- ordered Sc0.8In0.2N (space group I4/mmm, #139): PET-OMat-S+D3(BJ) (machine-learned potential) elastic constant C44 137.2 GPa
- ordered AlP0.5As0.5 (space group P-4m2, #115): r2SCAN+D3(BJ) calculated smallest direct gap 1.808 eV
- ordered PbTe0.25Se0.75 (space group Pm-3m, #221), -2.4% [111] uniaxial strain: DFT (PBE) energy relative to the unstrained cell 2.691 meV/atom, uniaxial stress, positive in tension -1.068 GPa
- BaCa3O (space group Pm-3m, #221): DFT (PBEsol) formation energy -0.83 eV/atom
- Co3Ir3MoTi (space group Pm, #6): DFT (PBE) formation energy -0.35 eV/atom
- B1 LiCl: HSE06@PBE calculated band gap 7.88 eV; vs experimental value: band gap 9.4 eV (rock salt, mostly low-temperature values)
- ZrCu2CaS4 (space group Pc, #7), under biaxial strain of +3.6% in the (100) plane: DFT (PBEsol) longest distance from Zr to its first shell of neighbours 3.082 Å, strain normal to the (100) plane -3.420 %
- BaSrHfSnO6 (space group Pmmm), +1.6% uniaxial strain along [010]: HSE06@PBE calculated smallest direct gap 5.263 eV